Computed values

Crystal  Space group  Case  Theory  Result
Cs2SnGeBr3Cl3  Pmmm  -  GGA-PBEsol  first-shell Cl bond distance (max.) 2.760 Å
HfCl4  P2/c  +1% uniaxial strain along [001]  PBE+D3(BJ)  first-shell Cl bond distance (max.) 2.645 Å; mean transverse normal strain -0.268 %
Cl4 Cs3 Rb1  Cmmm  +1% uniaxial strain along [010]  GGA-PBE  first-shell Cl bond distance (max.) 4.275 Å; mean transverse normal strain -0.141 %
orthorhombic calcium chloride  Pnnm  +2.4% biaxial strain in the (010) plane  GGA-PBE  first-shell Cl bond distance (max.) 2.784 Å; (010) out-of-plane strain -3.643 %
Cl1 I1 Tl2  Amm2  -3% uniaxial strain along [100]  GGA-PBEsol  first-shell Cl bond distance (max.) 2.919 Å; mean transverse normal strain 1.190 %
Cl8 Hf1 Ti1  P2  -1.5% uniaxial strain along [001]  PBE+D3(BJ)  first-shell Cl bond distance (max.) 2.647 Å; mean transverse normal strain 0.467 %